Simulation summary

SiO2 on Si(001), Si dangling bond (backed by three Si, a model of the Pb1 centre) with added S near the interface, 0.7 Å into the Si from interface 2 | HISS (remark: one site in one model; a lower structure may be missing; the passivant also bonds to other atoms; the same calculation in HSE06 missed its lab check) | E(+1/0) − EV, with EV of Si 0.25 eV | E(0/-1) − EV, with EV of Si 0.78 eV
an N vacancy near the interface of Si4O5N2 on Si(001), 0.4 Å into the amorphous Si4O5N2 from interface 1, at a site bonded to 3 Si | r2SCAN (remark: one site in one model; the defect moves or rebonds away from this site; the same calculation in HSE06 missed its lab check) | E(+1/0) − EV, with EV of Si 0.69 eV
an O vacancy near the interface of HfO2/SiO2 on Si(001), 2.6 Å into the amorphous SiO2 from interface 3, the second interface of SiO2 with HfO2, at a site bonded to 1 Hf + 1 Si | HISS (remark: one site in one model; the same calculation in HSE06 missed its lab check) | E(+2/0) − EV, with EV of Si 0.54 eV
H interstitial near the Si₃N₄–Si(001) interface, 1.6 Å from interface 2 into the Si, q = +1: bonded to 2 Si, q = -1: bonded to 1 Si | TASK (remark: one site in one model; a metastable level in HSE06; the same calculation in HSE06 missed its lab check) | E(0/-1) − EV, with EV of Si 0.77 eV
Si dangling bond (three Si back bonds) near the interface of Hf₀.₅Zr₀.₅O₂/SiO₂/Si(001), 0.7 Å into the silicon from its lower (001) interface with SiO₂ (interface 4) | TASK (remark: one site in one model; the same calculation in HSE06 failed its lab check) | E(0/-1) − EV, with EV of Si 0.63 eV
missing O atom near the interface of a HfO₂ film on Si(001), lower Si(001)/a-HfO₂ interface (interface 2), 4.2 Å into the a-HfO₂, site bonded to 3 Hf | r2SCAN (remark: one site in one model; a metastable level in HSE06; the same calculation in HSE06 missed its lab check) | E(+1/0) − EV, with EV of Si 0.75 eV
Si dangling bond back-bonded to two Si and one O near the interface of the ZrO₂/SiO₂/Si(001) stack, 0.5 Å into the silicon from its lower (001) interface with SiO₂ (interface 4) | TASK (remark: one site in one model; one charge is only metastable; the same calculation in HSE06 failed its lab check) | E(+1/0) − EV, with EV of Si -0.17 eV